Simulation summary

compound & system & method & remark & log10 of the equilibrium fractional coverage of the molecular (non-dissociated) precursor state at 250 °C, ignoring its reactions \\
\hline
methyl-terminated amorphous SiO2 with residual OH (2.8 Si-CH3 and 1.4 OH per nm²), a model of SiOCH & pyridine adsorbed, 1.45 nm² periodic slab, gas held at 10 Pa & transition-state theory on optB88-vdW//r2SCAN+rVV10 & not checked against measurements; one patch of a glass that a learned potential made; the slab may have a lower form & -3.7 \\
non-crystalline Si3N4 with 4.3 surface NH2 and 4.3 surface NH per square nanometer & bis(ethylcyclopentadienyl)ruthenium adsorbed on a full inhibitor layer of butyltrihydroxysilane (bound by Si(nBu)(OH)3 + NH2* → SiC4H11O3* + NH3; 3.4 per nm²), less one molecule per cell,, 1.16 nm² periodic slab, gas held at 10 Pa & transition-state theory on rev-vdW-DF2//r2SCAN+rVV10 & not checked against measurements; one patch of a glass that a learned potential made; the reference layer relaxed to a lower form; the slab has a lower form; with estimated vibrations & -3.7 \\